{"formula": "MgHfAs2", "sg": "R-3m", "xc": "LDA", "formation energy per atom [eV/atom]": -0.79}
{"formula": "Sc8AlInN10", "sg": "R-3m", "xc": "HSE06", "calculated min. direct gap [eV]": 2.366}